With r2SCAN, we obtain for the Sm-Au-Cd compound SmAuCd (No. 189) a G of 25 GPa and a Young modulus of 67 GPa.